Computed values

Calculations on CaZnGe (#194) with r²SCAN yield a visible light transmittance of a film 10 nm thick of 14.7 %, a plasmonic quality factor −ε1/ε2 at 555 nm of 0.00, a reflectivity R(λ = 555 nm) of 60 % and a difference in reflectivity between polarization directions at a wavelength of 555 nm of 9 points.
Calculations on Li6TlSn3 (P21/m) with r²SCAN yield an E_form of -0.3 eV per atom.
Calculations on Y₃RuO₆ (213̄4) (#148) with r²SCAN yield a surface energy of 1.4 J m-2.
With r²SCAN, we obtain for Ti₃Co₄Cu (#123) an E_form of -0.3 eV per atom.